Computed values

Formula & Space group & System & Functional & Remark & Result \\
\hline
1T-SSeSn & - & nanosheet, 1 layer & r2SCAN+D3(BJ) & - & average nearest-neighbour interatomic distance 2.627 angstrom; vertical height h between the lowest and highest atoms 3.042 angstrom; unit-cell parameter a 3.739 angstrom \\
Al7InP3As2Sb3 & Pm & - & HSE06+D3(BJ) & doubtful: it includes the strain energy of another functional's geometry & mixing energy relative to In8P3As2Sb3 and Al8P3As2Sb3 in the Pm structure 11.63 meV/atom \\
trigonal CoCuNi & P3m1 & (11-20) face, 4.9 Å film & PET-OMat-S (machine-learned potential) & - & surface energy γ 2.18 J m-2 \\
rhombohedral Al5AsP4 & R3m & - & LDA & - & B_0 87 GPa \\
tetragonal Ag2GaInTe4 & I-4 & substitutional tin impurity at the gallium site (SnGa), 1 in 5 & r2SCAN+D3(BJ) & doubtful: the moment doesn't fit the electron count, so bands are partly filled on this k-mesh & total magnetization of the cell 0.750 μB; max. atomic spin moment m_s 0.094 μB \\
InGaN2 & Cm & - & PBE & - & unit-cell parameter a 12.48 angstrom; lattice constant b 3.388 angstrom; lattice parameter c 5.909 angstrom; theoretical density 6.389 g/cm3; average nearest-neighbour interatomic distance 2.023 angstrom; lattice angle β of the conventional cell 117.8 ° \\
trigonal AlInN2 & P3m1 & (11-20) face, 8.3 Å film & HSE06@PBE & - & conduction band minimum below the vacuum level 4.11 eV \\
tetragonal F2PbS2Zr & P4mm & nanosheet, 2 layers & PBE+D3(BJ) & doubtful & electron work function 6.75 eV \\
GeSi7 & P-43m & neutral Si vacancy (next to 1 Ge and 3 Si), 32-atom cell, Ge-rich & r2SCAN & doubtful: it includes the strain energy of another functional's geometry & defect formation enthalpy ΔH_f 4.00 eV \\
Ta2Co & I4/mcm & (101) surface, 3.9 Å film & r2SCAN & - & N(E) within ~0.2 eV of E_F 1.212 states/eV per atom \\
orthorhombic MoN (molybdenum mononitride) & Amm2 & substitutional tungsten impurity at the molybdenum site (WMo), under -3% of biaxial strain in the (10-10) plane, 6.25% W & PBE & - & N(E) within ~0.4 eV of E_F 0.510 states/eV per atom \\
cubic Cd3HgTe4 & P-43m & - & r2SCAN & - & maximum zone-centre vibrational frequency of the computational cell 144.1 cm⁻¹; mixing energy relative to CdTe and HgTe in the F-43m structure 3.454 meV/atom \\